RbMgAlH6 (Imma)
functional: DFT (r2SCAN)
nearest neighbours (Al–H): 1.71 Å
nearest neighbours (Mg–H): 1.91 Å
nearest neighbours (Rb–H): 2.86 Å

C₁₂H₁₄N₄O₂ (#14)
functional: r2SCAN+rVV10
nearest neighbours (C–H): 1.08 Å
nearest neighbours (C–O): 1.22 Å
nearest neighbours (C–N): 1.33 Å